Calculated properties

## monoclinic Hg₄S₂SeTe (Cm, #8)
MACE-MPA-0 (machine-learned potential) results
remark: without LO-TO splitting
highest phonon wavenumber at q = 0 (without LO–TO splitting): 224 cm^-1

## trigonal HgB₂C₈N₈ (P3̄m1, #164), (0001) biaxial strain, ε = +3%
PET-MAD-S 1.6+D3(BJ) (machine-learned potential) results
minimum optical phonon frequency ω_min at the Γ point (imaginary modes negative): 60.33 cm^-1